DFT results

Within r2SCAN meta-GGA, Fe substituting for Mn in Cs2MnSnTe4 (space group P-1) (1 in 4) is found to have a cell length a of 6.823 Å, a cell length b of 8.412 Å, a cell length c of 13.62 Å, an average distance from the dopant site to its 4 nearest neighbors of 2.691 Å and a ΔV_atom/V_atom of -0.308 %.
Pd2Ca2Sr (space group P4/mbm) was studied in r2SCAN meta-GGA, where its cell length a equals 7.980 Å and its cell length c equals 4.200 Å.